[r2SCAN] MgZr3N (Pmmm, orthorhombic), substitutional oxygen on the nitrogen site (O_{N}), 1 out of 6: electronic density of states near the Fermi level (within about 0.4 eV) = 0.563 states/eV per atom
[HSE06] (010) YbTaO4 surface (P2/c, monoclinic), slab thickness = 5.3 Å (remark: 4f levels left out): electron affinity = 2.57 eV